Computed values

r²SCAN+rVV10 predicts that tetragonal CePt2In6Sn (I4/mmm) has a largest atomic magnetic moment of 0.94 μB, a magnetic polarization J of 0.00 T, an abs((N_↑ − N_↓)/(N_↑ + N_↓)) at E_F of 0.00 % and an energy of the lowest non-ferromagnetic order relative to the ferromagnetic state of -5 meV per magnetic atom.